Calculated properties

Crystal & Symmetry & Method & Remark & E_f [eV/atom] \\
\hline
TiRhZn & P-3m1 & DFT-HSE06 & doubtful: it includes the strain energy of another functional's geometry & -0.72 \\